Calculated properties

[PBE] Sn2PtS3Se3, neutral S-on-Sn antisite (next to 3 S and 3 Se) in a sheet, 27-atom cell (remark: doubtful): valence band maximum below the vacuum level = 5.66 eV
[r2SCAN] WMoSi4, (010) film, about 8 Å thick ({001} on the underlying tetragonal axes) (remark: doubtful): density of states within about 0.2 eV of the Fermi energy = 0.365 states/eV per atom
[HSE06+D3(BJ)] (110)-oriented 3C-silicon carbide surface (F4̄3m), 6.2 Å slab, dangling bonds saturated with H: CBM depth below vacuum = 2.38 eV
[PBEsol] ordered Zn₂Sn₀.₅Si₀.₅O₄ (I4̄), neutral copper interstitial defect (Cuᵢ), supercell size: 28 atoms: calculated largest eigenvalue gap in the neighborhood of the Fermi level = 0.571 eV, calculated energy separation between the highest filled and lowest empty states = 0.000 eV
[PBEsol] ordered GaAs₀.₇₅P₀.₂₅ (Cm), neutral gallium vacancy (V_Ga) (site 2 of 4), 32-atom cell, chemical potentials of the pure elements: formation enthalpy = 3.10 eV
[r2SCAN] ordered K₂Se₀.₂₅S₀.₇₅ (Pm3̄m): K_0 = 20 GPa
[r2SCAN] (100)-oriented cubic germanium telluride surface, 6.0-Å-thick slab (remark: doubtful: it includes the strain energy of another functional's geometry): surface energy γ = 0.11 J/m2
[LAK] Sn₂SeO₃ (R3̄m), substitutional arsenic on the selenium site (As_Se), substitution level 1/4 (remark: doubtful: it includes the strain energy of another functional's geometry): energy of substitution = 2.20 eV
[PBEsol] (112̄0)-oriented ordered Sn₀.₅Ge₀.₅Se₀.₅Te₀.₅ surface (R3m), 6.3-Å-thick slab: surface energy γ = 0.44 J/m2
[HSE06@PBE] ordered H₂Cd₀.₅Zn₀.₅O₂ (P2/m), freestanding sheet, N = 2 layers: CBM depth below vacuum = 1.58 eV
[PET-OMat-S+D3(BJ) (machine-learned potential)] MgZn3O4 (P3m1), neutral Mg interstitial, under -2% of biaxial strain in the (0001) plane, 32-atom cell, from the pure elements: formation enthalpy = 1.34 eV
[PBE] (112̄0)-oriented Y₂Ni₂SiTe surface (R3m), 4.3-Å-thick slab: CBM depth below vacuum = 2.43 eV